Calculated properties

r2SCAN run on tetragonal Ti5CrIn2 [I4/mcm, tetragonal] finished: density = 6.01 g cm⁻³, E_hull (compound itself excluded from the hull) = 99 meV per atom, cohesive energy = 4.05 eV/atom, density of states at the Fermi level = 0.76 per eV per atom
HSE06 run on LiBe3BO5 [P21] finished: theoretical direct gap E_g^dir = 9.63 eV
HSE06 run on monoclinic In2AlTe3 [C2/m, monoclinic] finished: theoretical direct gap E_g^dir = 1.61 eV
r2SCAN run on PdZnP2 [Pca21] finished: average volume per atom = 16.4 Å^3/atom
PBEsol run on cubic Ti2Co3RhIn2 [Pn-3m, cubic] finished: B_0 = 183 GPa
r2SCAN run on monoclinic CoPd2Au6Cd9 [C2/m, monoclinic] finished: E_form = -0.20 eV/atom
r2SCAN run on monoclinic ZrNb3Cr2Mn6 [Cm, monoclinic] finished: average volume per atom = 15.1 Å^3/atom
HSE06 run on tetragonal Li12AgTi5Si6O29 [P4mm, tetragonal] (remark: the magnetic order is undecided) finished: magnetization M = 0.02 μ_B/atom
r2SCAN+rVV10 run on triclinic ZnFeAl2Te6 [P1, triclinic] finished: average volume per atom = 29.7 Å^3/atom
r2SCAN run on tetragonal CoPaO4 [I4_1/amd, tetragonal] finished: average volume per atom = 13.3 Å^3/atom
r2SCAN run on orthorhombic Sr3Au2O4 [Pnnm, orthorhombic] finished: density = 7.20 g cm⁻³, E_hull (compound itself excluded from the hull) = 74 meV per atom, cohesive energy = 4.65 eV/atom
r2SCAN run on ZnGaF3 [R-3c] finished: magnetization M = 0.00 μ_B/atom
r2SCAN+U run on monoclinic LiCrBO3(OH) [Cc, monoclinic] finished: E_form = -2.22 eV/atom
r2SCAN run on tetragonal MgHf3Mo [P4/mmm, tetragonal] finished: theoretical band gap = 0.00 eV
r2SCAN run on trigonal BaNb2Co2As4 [P-3m1, trigonal] finished: density = 6.77 g cm⁻³, E_hull (compound itself excluded from the hull) = 103 meV per atom, cohesive energy = 4.58 eV/atom, density of states at the Fermi level = 0.11 per eV per atom
r2SCAN run on tetragonal Nb2V6BeB4 [I4/mcm, tetragonal] finished: average volume per atom = 11.1 Å^3/atom